Si: silicon with 1 C, 1 O, 1 Si and 1 H added, structure 3dd2df
functional: r2SCAN
energy from the start: -3.97 eV